Crystal; Symmetry; Case; Method; Remark; Result
orthorhombic LiMgInO3; Imm2; -; HSE06 hybrid DFT; -; formation energy -2.14 eV/atom
trigonal In3AlSb4; P3m1; (11-20)-oriented surface, 4.5 Å film; DFT (PBEsol); -; surface energy 0.38 J/m2
Zn7S3Se4; Imm2; -; Stillinger-Weber (force field); -; volume 21.5 Å³/atom
CePd2Si2; -; (100) film, about 8 Å thick, with La for the outermost Ce; DFT (PBEsol); -; magnetic moment 0.03 μB/atom
trigonal Al4PAs3; P3m1; (11-20)-oriented surface, 7.9 Å film; SCAN+rVV10; doubtful: it includes the strain energy of another functional's geometry; surface energy 0.91 J/m2
rhombohedral CdHg3Zn3Te7; R3m; neutral antisite Zn on the Hg sublattice (site 2 of 3), 42-atom cell, from the pure elements; r2SCAN+SOC; doubtful: it includes the strain energy of another functional's geometry; formation energy -0.68 eV
trigonal K3Nb2BiO9; P-3m1; -; HSE06 hybrid DFT; -; "computed widest gap near the Fermi level 2.592 eV; computed gap between filled and empty levels 2.592 eV"
orthorhombic CaCuO2; Cmmm; neutral Cu vacancy (4-fold site), 32-atom cell, from the pure elements; PET-OMat-S (machine-learned potential); -; formation energy -0.16 eV
Cs2PbCl6; P-3m1; (10-10) surface, 6.3 Å film; HSE06 hybrid DFT; -; electron affinity 4.30 eV
orthorhombic Ti3TaW4; Cmm2; (100)-oriented surface, 6.3 Å film; DFT (PBEsol); -; density of states within about 0.2 eV of the Fermi level 1.397 states/eV per atom
Sc6Zn5Sn; -; thin film exposing the (010) face, about 7 Å thick ({110} on the underlying cubic axes); HISS+SOC; -; density of states within about 0.2 eV of the Fermi level 0.667 states/eV per atom
Mn2Hf3S8; C2/m; -; DFT (PBEsol); -; formation energy -1.22 eV/atom
orthorhombic Sr2ZnPBi; Cmc2_1; (110)-oriented surface, 8.5 Å film; r2SCAN+rVV10; -; surface energy 0.84 J/m2
ScAlGe; P4/nmm; (100) surface, 7.7 Å film; BEEF-vdW; -; work function 3.96 eV
triclinic Ga7BAs4Sb4; P1; -; HSE06 hybrid DFT; -; "computed widest gap near the Fermi level 0.586 eV; computed gap between filled and empty levels 0.586 eV"
monoclinic Ca2Sc2AlSe6; C2/m; -; DFT (PBEsol); -; "longitudinal speed of sound in a polycrystal 4.712 km/s; transverse speed of sound in a polycrystal 2.800 km/s; elastic Debye temperature 322.9 K"
MgHgS2; R-3m; -; PET-OMat-S+D3(BJ) (machine-learned potential); -; lowest optical phonon at the zone centre (negative if imaginary) 73.38 cm⁻¹
orthorhombic AgCu4Al3; Pmma; -; DFT (PBEsol); -; density of states within about 0.4 eV of the Fermi level 0.241 states/eV per atom
tetragonal PdAu4Ag3; I4/mmm; (100)-oriented surface, 4.0 Å film; r2SCAN meta-GGA; -; density of states within about 0.2 eV of the Fermi level 0.247 states/eV per atom
orthorhombic CoPt3; Pmmm; (110)-oriented surface, 4.4 Å film; HSE06 hybrid DFT; -; computed band gap 0.00 eV
CdZrF6; Fm-3m; -; HSEsol; -; "computed widest gap near the Fermi level 8.160 eV; computed gap between filled and empty levels 8.160 eV"
tetragonal In2Al3Sb5; I-4m2; -; PET-MAD-S 1.6 (machine-learned potential); without LO-TO splitting; highest zone-center phonon 322 cm-1
monoclinic RbICl6; C2/m; -; DFT (PBEsol); -; "lattice constant a 8.910 Å; lattice constant b 9.148 Å; lattice constant c 7.268 Å"
monoclinic RuZn3Cd3; C2/m; -; WC; -; density of states within about 0.4 eV of the Fermi level 0.392 states/eV per atom